At the DFT (r2SCAN) level, rhombohedral SnCdCe<sub>2</sub>O<sub>6</sub> (space group R3) shows a formation energy of -2.53 eV/atom.
At the DFT (r2SCAN) level, SrAl2SnO6 (space group I-42m) shows a formation energy of -2.73 eV/atom.
At the DFT-LDA level, hexagonal ZnPbS<sub>2</sub> (space group P-6m2) (remark: doubtful: it includes the strain energy of another functional's geometry) shows a formation energy of -0.44 eV/atom.
According to DFT-LDA, AlB3N4 (space group Imm2) has a formation energy of -1.30 eV/atom.
At the DFT-LDA level, Au4AgIn2Sn (space group Pmm2) (remark: doubtful: it includes the strain energy of another functional's geometry) shows a formation energy of -0.16 eV/atom.
According to MACE-MPA-0 (machine-learned potential), tetragonal ZrHf<sub>2</sub>GeO<sub>8</sub> (space group I-42m) has a formation energy of -3.19 eV/atom.
At the SevenNet-l3i5 (machine-learned potential) level, tetragonal Ru<sub>2</sub>LaLiO<sub>6</sub> (space group P4/mmm) shows a formation energy of -1.60 eV/atom.
At the DFT-LDA level, MoPtSe4 (space group P-6m2) shows a formation energy of -0.30 eV/atom.
At the optB86b-vdW level, I2LiN2Sc (space group P21/c, monoclinic) (remark: doubtful: it includes the strain energy of another functional's geometry) shows a formation energy of -0.94 eV/atom.
At the SevenNet-l3i5+D3(BJ) (machine-learned potential) level, rhombohedral AlGa<sub>2</sub>LuS<sub>6</sub> (space group R3) shows a formation energy of -1.12 eV/atom.
According to DFT-LDA, monoclinic SnVAs<sub>2</sub>Cl<sub>2</sub> (space group P2/m) (remark: doubtful: it includes the strain energy of another functional's geometry) has a formation energy of -0.51 eV/atom.
At the DFT-LDA level, rhombohedral ordered Sc<sub>0.8</sub>In<sub>0.2</sub>N (space group R-3m) (remark: doubtful: it includes the strain energy of another functional's geometry) shows a formation energy of -1.83 eV/atom.
Experimentally, AlLiO2 (phase not stated) has a formation enthalpy of -3.083 eV/atom (298 K). At the DFT (r2SCAN) level, hexagonal AlLiO<sub>2</sub> (space group P6<sub>3</sub>/mmc) shows a formation energy of -2.73 eV/atom.
At the PET-OMat-S (machine-learned potential) level, rhombohedral ordered Ta<sub>0.2</sub>Nb<sub>0.8</sub>N (space group R-3m) shows a formation energy of -0.91 eV/atom.
At the DFT (PBE) level, orthorhombic PdPtCoMn (space group Pmmm) (remark: doubtful: it includes the strain energy of another functional's geometry) shows a formation energy of -0.10 eV/atom.
According to RPBE, rhombohedral Cu<sub>3</sub>Rh (space group R-3m) (remark: doubtful: it includes the strain energy of another functional's geometry) has a formation energy of 0.04 eV/atom.
According to DFT (PBEsol), rhombohedral GaIn<sub>2</sub>ScO<sub>6</sub> (space group R3) (remark: doubtful: it includes the strain energy of another functional's geometry) has a formation energy of -2.19 eV/atom.
According to DFT-LDA, Ti5V3Si8 (space group Cmmm) (remark: doubtful: it includes the strain energy of another functional's geometry) has a formation energy of -0.50 eV/atom.
At the DFT (PBE) level, monoclinic BiCs<sub>2</sub>PO<sub>4</sub> (space group C2) shows a formation energy of -1.48 eV/atom.
According to SCAN, a nanosheet of Bi<sub>2</sub>Se<sub>3</sub> has a formation energy of -0.30 eV/atom.
According to PET-OMAD-S (machine-learned potential), monoclinic ordered Sc<sub>0.6</sub>Al<sub>0.4</sub>N (space group C2/m) has a formation energy of -1.72 eV/atom.
At the DFT (PBEsol) level, orthorhombic ZnSbS (space group Pnma) shows a formation energy of -0.25 eV/atom.
According to DFT (r2SCAN), orthorhombic CuRu<sub>3</sub> (space group Pmm2) has a formation energy of 0.24 eV/atom.
At the SevenNet-0 (machine-learned potential) level, AlB5N6 (space group P-62m) (remark: doubtful: it includes the strain energy of another functional's geometry) shows a formation energy of -1.12 eV/atom.
At the DFT (PBE) level, CCoDyMn3 (space group P6/mmm, hexagonal) shows a formation energy of -0.07 eV/atom.
At the DFT (PBEsol) level, hexagonal GaMgLi<sub>2</sub> (space group P6<sub>3</sub>/mmc) shows a formation energy of -0.16 eV/atom.
At the LAK level, monoclinic ordered Ta<sub>0.125</sub>Nb<sub>0.875</sub>N (space group P2/m) (remark: doubtful: it includes the strain energy of another functional's geometry) shows a formation energy of -1.01 eV/atom.
At the PET-OMat-S (machine-learned potential) level, rhombohedral PbZnAg<sub>4</sub>Li<sub>2</sub> (space group R-3m) shows a formation energy of -0.17 eV/atom.
According to DFT (r2SCAN), trigonal HgCdMgSe<sub>3</sub> (space group P3m1) has a formation energy of -0.82 eV/atom.
At the RPBE level, trigonal ordered Cd<sub>0.5</sub>Zn<sub>0.5</sub>O (space group P3m1) (remark: doubtful: it includes the strain energy of another functional's geometry) shows a formation energy of -1.04 eV/atom.
According to rSCAN, cubic TiZrBa<sub>2</sub>O<sub>6</sub> (space group Fm-3m) (remark: doubtful: it includes the strain energy of another functional's geometry) has a formation energy of -3.51 eV/atom.
At the rVV10 level, rhombohedral Co<sub>4</sub>Mn<sub>2</sub>GeSb (space group R-3m) shows a formation energy of -0.08 eV/atom.